Within PBEsol+D3(BJ), As4Cd2SiSn in I-4, No. 82 is found to have a formation energy of 0.0 eV/atom. Within r2SCAN+D3(BJ)-ATM, LaCuAlSi2 in I4mm is found to have a formation energy of -0.5 eV/atom. Within HSE06, CsRbV2N4 in F-43m is found to have a formation energy of -0.8 eV/atom. Cu2S2Se2SnZn in Cmm2, No. 35 was studied in WC, where its formation energy equals -0.4 eV/atom. MoSi4Ti in C2/m, No. 12 was studied in HSE06, where its formation energy equals -0.5 eV/atom. Within BEEF-vdW, CGe12Si3 in P3m1 is found to have a formation energy of 0.2 eV/atom. Within MS1, Cl6CsIn2Y in R3, No. 146 is found to have a formation energy of -1.7 eV/atom. Within WC, Al2InN6Sc3 in P-3m1, No. 164 (remark: doubtful: it includes the strain energy of another functional's geometry) is found to have a formation energy of -1.6 eV/atom. L10 PdPt in P4/mmm, No. 123 was studied in TPSS, where its formation energy equals 0.0 eV/atom. Within PET-OMat-S (machine-learned potential), AgInSn in Ima2 is found to have a formation energy of 0.0 eV/atom. Within GGA-PBEsol, ordered Si0.5Ge2.5P4 in Cc, No. 9 is found to have a formation energy of 0.1 eV/atom. Ge2MgS2Se in Immm, No. 71 was studied in HSE06, where its formation energy equals -0.5 eV/atom. Within r²SCAN, Hf2Ru in P-3m1 is found to have a formation energy of -0.3 eV/atom. ordered AlP0.4As0.6 in I-4m2, No. 119 was studied in r2SCAN+D4, where its formation energy equals -0.7 eV/atom. Within LDA, Al6CoCu2Ir2Ni in I4mm, No. 107 (remark: doubtful: it includes the strain energy of another functional's geometry) is found to have a formation energy of -0.6 eV/atom. Within rev-vdW-DF2, Pt3Zr5 in P-4m2, No. 115 (remark: doubtful: it includes the strain energy of another functional's geometry) is found to have a formation energy of -0.8 eV/atom. PbSe5Sr4 in I4/m, No. 87 was studied in r2SCAN+rVV10 (remark: doubtful: it includes the strain energy of another functional's geometry), where its formation energy equals -2.0 eV/atom. LiIBr2 in P63/mmc was studied in rev-vdW-DF2, where its formation energy equals -1.1 eV/atom. Within r2SCAN+rVV10, As2Ga6InP5 in R3m, No. 160 (remark: doubtful: it includes the strain energy of another functional's geometry) is found to have a formation energy of -0.4 eV/atom. Within HSE06+D3(BJ), Cl4SeTeZn4 in C2/m, No. 12 (remark: doubtful: it relaxed to a cell whose proportions differ from the given one's by over 8%) is found to have a formation energy of -0.9 eV/atom. HgNa4Sb2 in R-3m, No. 166 was studied in r²SCAN, where its formation energy equals -0.5 eV/atom. Within PET-MAD-S 1.6 (machine-learned potential), CNbSiTi in P6_3mc, No. 186 is found to have a formation energy of -0.8 eV/atom. CHf2N3Zr2 in Cmmm, No. 65 was studied in r2SCAN+SOC, where its formation energy equals -1.8 eV/atom. Within r2SCAN+rVV10, As2HgSn in I-42d, No. 122 is found to have a formation energy of 0.0 eV/atom. LaAu2B2C in I4/mmm was studied in r²SCAN, where its formation energy equals -0.3 eV/atom. Sr2PtTeO6 in C2/m was studied in LDA, where its formation energy equals -2.2 eV/atom. AgGaMg2S4 in I-42m, No. 121 was studied in GGA-PBEsol, where its formation energy equals -1.0 eV/atom. Within PET-OMat-S (machine-learned potential), AsCsGe in P3m1, No. 156 is found to have a formation energy of -0.3 eV/atom. Al2NiTi in P4/mmm, No. 123 was studied in r²SCAN, where its formation energy equals -0.6 eV/atom. Within GGA-PBEsol, BaScS2F in P4/mmm is found to have a formation energy of -2.6 eV/atom. Within PET-MAD-S 1.6 (machine-learned potential), Al6SbAs5 in Cm is found to have a formation energy of -0.3 eV/atom. Within r2SCAN+SOC, Cu2SSeSnTe in P2_1, No. 4 (remark: doubtful: it includes the strain energy of another functional's geometry) is found to have a formation energy of -0.3 eV/atom.